compound; space group; case; functional; result
SnSi6Ge7; R3; +1.6% biaxial strain in the (0001) plane; PBE0@PBE; theoretical band gap 1.44 eV
Ga3PAs2; Imm2; -; DFT (PBEsol); "lattice constant a 3.950 Å; lattice constant b 11.85 Å; lattice constant c 5.582 Å; density 4.960 g/cm³; mean distance to the nearest neighbour 2.388 Å"
TiMoN2; P-6m2; -; PET-MAD-S 1.6 (machine-learned potential); bulk modulus 237 GPa
ZrRuN2; R-3m; -; PW91; formation energy -1.01 eV/atom